Calculated properties

crystal & case & functional & remark & result \\
\hline
Σ57 (558)[1-10] symmetric tilt grain boundary in bcc Mo & - & PBEsol + Landauer transport & the same calculation in r2SCAN missed its lab check & RA product 0.672 fΩ m²; electron reflection coefficient R (mean) 45.5 %; Landauer–Büttiker conductance per unit area 0.6768 ×10¹⁵ S/m² \\
(112) TB in NiSi (MnP structure) & - & PBEsol + Landauer transport & the same calculation in r2SCAN missed its lab check on pure metals' clean boundaries & RA product 1.98 fΩ m²; electron reflection coefficient R (mean) 54.1 %; Landauer–Büttiker conductance per unit area 0.2730 ×10¹⁵ S/m² \\
the hcp Ru(0001) / C49 ZrSi2(001) junction & listed from the bottom up, matched at 17:4 surface cells, strained by up to 1.9%, each crystal's close-packed rows turned from the last one's by 11° & PBEsol + Landauer transport & the same calculation in r2SCAN missed its lab check on sharp joins of pure metals; an idealized interface; may not be converged & RA product 3.60 fΩ m²; ⟨R⟩ for electrons impinging from the bottom Ru lead 88.6 %; mean interface reflection probability for electrons from the upper ZrSi$_2$ 49.0 %; Landauer–Büttiker conductance per unit area 0.1909 ×10¹⁵ S/m² \\
Σ49 (9-14)[11-2] symmetric tilt grain boundary in fcc Al & - & PBEsol + Landauer transport & the same calculation in r2SCAN missed its lab check & RA product 0.330 fΩ m²; electron reflection coefficient R (mean) 33.1 %; Landauer–Büttiker conductance per unit area 1.004 ×10¹⁵ S/m² \\
asymmetric 21.8° grain boundary (1 -5 3)/(1 -17 5) (Σ21) in fcc Rh & - & r2SCAN + Landauer transport & this method missed its lab check & RA product 0.338 fΩ m²; average electron reflection coefficient, incident from the (1 $\bar{5}$ 3) grain 44.0 %; average electron reflection coefficient, incident from the (1 $\bar{1}$7 5) grain 44.6 %; Landauer–Büttiker conductance per unit area 1.310 ×10¹⁵ S/m² \\
Σ25 (534)[11-2] symmetric tilt grain boundary in fcc Cu & - & LAK + Landauer transport & the same calculation in r2SCAN missed its lab check & RA product 0.230 fΩ m²; electron reflection coefficient R (mean) 20.5 %; Landauer–Büttiker conductance per unit area 0.8903 ×10¹⁵ S/m² \\
the L12 Al3Sc(111) / CsCl-type RhAl(110) junction & listed from the bottom up, matched at 5:12 surface cells, strained by up to 1.5%, each crystal's close-packed rows turned from the last one's by 19° & LAK + Landauer transport & the same calculation in r2SCAN missed its lab check on sharp joins of pure metals; an idealized interface & RA product 3.76 fΩ m²; average interface reflection coefficient for electrons coming from the Al$_3$Sc below 68.6 %; mean interface reflection probability for electrons from the upper RhAl 58.5 %; Landauer–Büttiker conductance per unit area 0.1692 ×10¹⁵ S/m² \\
Σ67 (337)[1-10] symmetric tilt grain boundary in rock-salt TaC & - & PBEsol + Landauer transport & the same calculation in r2SCAN missed its lab check on pure metals' clean boundaries & RA product 1.78 fΩ m²; electron reflection coefficient R (mean) 66.0 %; Landauer–Büttiker conductance per unit area 0.3709 ×10¹⁵ S/m² \\
the asymmetric 33.6° grain boundary (-2 -13 5)/(-3 -3 2) (Σ33) in CsCl-type RuAl & - & r2SCAN + Landauer transport & this method missed its lab check on pure metals' clean boundaries; a form of nearly equal energy has another resistance & RA product 1.34 fΩ m²; average electron reflection coefficient, incident from the ($\bar{2}$ $\bar{1}$3 5) grain 63.7 %; average electron reflection coefficient, incident from the ($\bar{3}$ $\bar{3}$ 2) grain 65.3 %; Landauer–Büttiker conductance per unit area 0.4806 ×10¹⁵ S/m² \\
the fcc Rh(111) / about 20 Å of melt-quenched TaN / fcc Rh(111) junction & the lowest in energy of 3 small samples, listed from the bottom up, close-packed rows parallel, the two leads twinned & r2SCAN + Landauer transport & this method missed its lab check on sharp joins of pure metals; a learned potential made the glass; it has moments that may be an artifact & RA product 8.52 fΩ m²; electron reflection coefficient R (mean) 95.0 %; Landauer–Büttiker conductance per unit area 0.1115 ×10¹⁵ S/m² \\
the Σ53 (6-41)[11-2] symmetric tilt grain boundary in bcc W & - & PBEsol + Landauer transport & the same calculation in r2SCAN missed its lab check & RA product 1.20 fΩ m²; electron reflection coefficient R (mean) 52.2 %; Landauer–Büttiker conductance per unit area 0.4367 ×10¹⁵ S/m² \\
asymmetric 51.7° grain boundary (6 -8 5)/(2 0 -1) (Σ25) in fcc Ir & - & r2SCAN + Landauer transport & this method missed its lab check & RA product 0.608 fΩ m²; average electron reflection coefficient, incident from the (6 $\bar{8}$ 5) grain 53.4 %; average electron reflection coefficient, incident from the (2 0 $\bar{1}$) grain 56.0 %; Landauer–Büttiker conductance per unit area 0.9005 ×10¹⁵ S/m² \\